DFT results

formula; symmetry; case; method; remark; result
bare C54-TiSi2(001); -; Si atom (bonded to O and 3 C) of intact adsorbed SiMe3(OMe), coverage 0.64 per nm²; r2SCAN ΔSCF on r2SCAN+rVV10 geometries; "its lab check passed, but had no case like this; the thin slab distorts; the surface is metastable, as it has a lower form; at best metastable, as a reacted form is lower; a bond of the surface opens"; initial-state part of the Si 2p3/2 shift (relative to the substrate's own line) 1.26 eV
H-terminated Si(100)-(2×1) (one H per dimer atom); -; "Cl atom (in Cl4HMo; bonded to Mo; 5.1 Å above the adsorbate-free surface's top heavy atom) of reacted MoOCl4 (split into Cl4Mo (on H) and O (on Si)), θ = 0.85 nm⁻²"; r2SCAN on r2SCAN+rVV10 geometries; other products may be lower; Bader charge of Cl (ground state) -0.47 e
a single Ag adatom on Ir(111) under 1.5% of biaxial tension; -; -; r2SCAN+rVV10; "this method missed its lab check on metal adatoms; the program warned about an electronic state"; adsorption energy from the free atom (negative if bound) -3.008 eV
Cr in place of Hf at the 180° domain wall on (010) in polar orthorhombic (Pca21) Hf0.5Zr0.5O2; -; with the tetragonal pattern reversed and the polar layers in register, which is locally Pbca, cations ordered in planes that alternate along c, charge -1, defect at (0, 0, 0) of the non-polar parent's cell, one defect per 53 Å² of wall, wall moving with oxygen crossing the cation plane; PBEsol on r2SCAN+rVV10 geometries; "not checked against measurements; uncorrected for its images' field, which can attract the wall"; "barrier for the wall to step through the defect (easier direction) 0.646 eV; barrier for the wall to step through the defect (harder direction) 0.782 eV; highest overall climb for the wall to pass the defect (easier direction) 0.872 eV; highest overall climb for the wall to pass the defect (harder direction) 0.883 eV"
corundum (aluminum(III) oxide); -; pair made of a hafnium substitutional on aluminum and an interstitial hydrogen atom, N↑ − N↓ equivalent to 0 μB at q = +2 and 1 μB at q = +1, higher-lying local minimum at q = +1; DFT (r2SCAN); "one charge is never the lowest (negative U); the pair isn't bound at some charges"; "mass-weighted displacement ΔQ between the charge states (+2/+1) 1.27 amu^½ Å; largest displacement of an atom between the charge states (+2/+1) 0.11 Å"
reaction CH* → C* + H* on Al-terminated Al3Ti(110) precovered with 10.7 C per nm²; -; simulation cell of 1.4 nm² in the surface plane; harmonic transition-state theory on optB88-vdW//rev-vdW-DF2; "the same calculation in rev-vdW-DF2 missed its lab check on clean surfaces' barriers; the surface itself rearranges; the layer rearranges into a lower form than its reference; an adsorbed state may be short-lived; the layer has a lower arrangement that the search missed; counts from the reactant's rearranged layer; may include a further rebuilding of the surface"; "log10 of the forward rate constant in s⁻¹ (200 °C) 0.0; log10 of the forward rate constant in s⁻¹ (300 °C) 2.3; log10 of the forward rate constant in s⁻¹ (400 °C) 3.9"
entrance complex for the Ti(CH3)Cl2 + SiCl4 abstraction channel of the gas-phase Ti(CH3)Cl3 + SiCl3 reaction; -; calculated as a doublet; ωB97X-D3(BJ); -; "Ti-Cl distance (bond that the reaction breaks) 2.18 Å; Ti-Cl Mayer bond order (bond that the reaction breaks) 1.14; Si-Cl distance (bond that the reaction forms) 3.46 Å; Si-Cl Mayer bond order (bond that the reaction forms) 0.00"
tetragonal BaTiO3; P4mm; Mn on Ba's site; hybrid DFT (HSE06); "the perfect host is probably unstable at 0 K; less sure for a partly filled d or f shell; the host's gap is unsure; this method missed its lab check"; "transition level above valence band (+1/0) 2.23 eV; transition level below conduction band (+1/0) 1.12 eV"